We ran r2SCAN+rVV10 on an O atom (in ClMoO2; bonded to Mo, and to Hf of the surface; one of 2 alike) of the adsorbed product of the step O-H* + MoO2Cl2 → O-MoO2Cl* + HCl on hydroxylated monoclinic HfO2 (-111) facet with 2.3 terminal OH and 2.3 μ-OH groups per nm² (adsorbate coverage of 0.76 per nm²) (remark: the product may have lower forms) and found that its bonded O–Mo distance is 1.77 Å, its distance from adsorbate O to the bonded surface Hf atom is 2.17 Å and its vertical distance above the highest heavy atom of the adsorbate-free surface is 0.5 Å.